{"compound": "FeSbS", "space_group": "P21/c", "method": "DFT (r2SCAN)", "remark": "the crystal is unstable", "S release energy relative to solid S [eV per S atom]": 0.76}
{"compound": "K₂TiS₃", "space_group": "C2/c, #15", "method": "DFT (r2SCAN)", "S release energy relative to solid S [eV per S atom]": 1.61, "first-step mass loss due to S release [%]": 4.3}
{"compound": "YSbS₄", "space_group": "P-1, #2", "method": "r2SCAN+rVV10", "remark": "the crystal is unstable", "S release energy relative to solid S [eV per S atom]": -1.53}
{"compound": "TlScS2", "space_group": "P63/mmc", "method": "DFT (r2SCAN)", "S release energy relative to solid S [eV per S atom]": 1.70, "first-step mass loss due to S release [%]": 3.4}
{"compound": "LiSbS", "space_group": "P4/nmm, #129", "method": "DFT (r2SCAN)", "remark": "the crystal is unstable", "S release energy relative to solid S [eV per S atom]": 0.40}
{"compound": "silver bismuth sulfide (AgBiS₂)", "space_group": "R-3m, #166", "method": "DFT (r2SCAN)", "remark": "the crystal is unstable", "S release energy relative to solid S [eV per S atom]": 0.28}
{"compound": "PdPS", "space_group": "Pbcn", "method": "r2SCAN+rVV10", "S release energy relative to solid S [eV per S atom]": 0.52, "first-step mass loss due to S release [%]": 18.9}
{"compound": "BaPdS2", "space_group": "Cmcm", "method": "DFT (r2SCAN)", "remark": "the crystal is unstable", "S release energy relative to solid S [eV per S atom]": 0.82}
{"compound": "ScInS2", "space_group": "P63/mmc", "method": "r2SCANh", "remark": "the crystal is unstable", "S release energy relative to solid S [eV per S atom]": 1.071}
{"compound": "Ba₂HgS₃", "space_group": "Pnma, #62", "method": "DFT (r2SCAN)", "S release energy relative to solid S [eV per S atom]": 0.68, "first-step mass loss due to S release [%]": 5.6}